{"formula": "YBi2O4I", "sg": "No. 123", "case": "T = 300 K", "xc": "r2SCAN", "median phonon group velocity (heat-carrying modes, minimum-κ direction) [km/s]": 1.3, "median relaxation time of heat-carrying phonons along the lowest-κ direction [ps]": 35}
{"formula": "double perovskite Ca2TiSiO6", "case": "Si(2p3/2) photoemission peak", "xc": "HSE06", "core-level-to-VBM binding energy difference [eV]": 99.29}
{"formula": "CaSn2S3", "sg": "No. 164", "xc": "r2SCAN", "atomic volume [Å^3/atom]": 24.4}
{"formula": "Ba2As2O5", "sg": "No. 14", "case": "T = 300 K", "xc": "r2SCAN", "lattice thermal conductivity along the a axis [W/m-K]": 1.6, "lattice thermal conductivity κ_l in the b direction [W/m-K]": 1.3, "κ_L,c [W/m-K]": 1.1}